First-principles data

Task: estimate the PBE+D3(BJ) result for Mg3PAs (Cmme, #67).
Answer: volume 21.9 Å³/atom

Task: estimate the PBE+D3(BJ) result for HfSSe (P2/m, #10).
Answer: volume 22.9 Å³/atom

Q: What does DFT-PBEsol give for Ni3AlBe2 (P-3m1, #164)?
A: The volume is 9.9 Å³/atom.

Task: estimate the DFT-PBEsol result for Mg3S2Te (P31m, #157).
Answer: volume 25.7 Å³/atom

Q: What does DFT-r2SCAN give for Zn2MgO3 (Imm2, #44)?
A: The volume is 11.8 Å³/atom.

Task: estimate the MACE-MPA-0 (machine-learned potential) result for L10 PdFe (P4/mmm, #123).
Answer: volume 14.0 Å³/atom

Task: estimate the PET-OMat-S (machine-learned potential) result for NaK2Cl3 (I4/mmm, #139).
Answer: volume 29.7 Å³/atom

Task: estimate the bond-order (force field) result for ZnCd2Te3 (P3m1, #156).
Answer: volume 31.8 Å³/atom